Calculated properties

[PBEsol] (001) Ir6VTi5 surface in #71, 12.1 Å slab: specific surface energy = 2.83 J m-2
[PBEsol] (110) B2NP surface in #26, 7.5 Å slab: specific surface energy = 0.63 J m-2
[HISS] (001) ordered Sn0.5Ge0.5O2 surface in #47, 9.8 Å slab (remark: doubtful: it includes the strain energy of another functional's geometry): specific surface energy = 1.30 J m-2
[HISS] (010) Sc6PAs5 surface in #12, 5.7 Å slab (remark: doubtful: it includes the strain energy of another functional's geometry): specific surface energy = 1.63 J m-2
[HSE06] (100) ordered Rb0.5Li0.5Br surface in #71, 6.4 Å slab: specific surface energy = 0.23 J m-2
[PET-MAD-S 1.6 (machine-learned potential)] (11-20) BiK2Rb surface in #187, 9.3 Å slab: specific surface energy = 0.28 J m-2
[HSEsol] (001) Mo6W3NbTa2 surface in #71, 13.4 Å slab (remark: doubtful: it includes the strain energy of another functional's geometry): specific surface energy = 3.50 J m-2
[rMS-RPBEl] Hg2ZnS3 in Cmc21, (100) surface, 18.1 Å film (remark: doubtful: it includes the strain energy of another functional's geometry): specific surface energy = 0.04 J m-2
[PBEsol] (100) Al2ScSi surface in #119, 7.7 Å slab: specific surface energy = 1.43 J m-2
[r2SCAN] (110) Fe2KSe3 surface in #63, 6.9 Å slab (remark: doubtful: it includes the strain energy of another functional's geometry): specific surface energy = 0.13 J m-2
[HSE06] (101) Pb2AlZr5 surface in #140, 4.9 Å slab (remark: doubtful: it includes the strain energy of another functional's geometry): specific surface energy = 1.56 J m-2
[PBEsol] BaS2 in C2/c, (010) surface, 9.4 Å film: specific surface energy = 0.59 J m-2
[PET-OMat-S (machine-learned potential)] (010) In4PdIrBa2 surface in #38, 11.3 Å slab: specific surface energy = 0.70 J m-2
[r2SCAN+rVV10] (110) Ni3Cs2S4 surface in #69, 10.1 Å slab (remark: doubtful: it includes the strain energy of another functional's geometry): specific surface energy = 0.89 J m-2
[PET-OMAD-S (machine-learned potential)] Sb4SeTe5 in Imm2, (100) surface, 8.7 Å film: specific surface energy = 0.25 J m-2
[PET-OMat-S (machine-learned potential)] (110) FeLuNO surface in #123, 4.6 Å slab: specific surface energy = 0.77 J m-2